When a two-dimensional (2D) nanosheet of Sn₂TiS₆ is calculated with HSE06, the conduction band minimum below the vacuum level is 6.0 eV. When the (112̄0) surface of ZnCdBeTe₃ (space group P3m1, trigonal) (6.4 Å thin film) is calculated with PBEsol, the conduction band minimum below the vacuum level is 3.9 eV.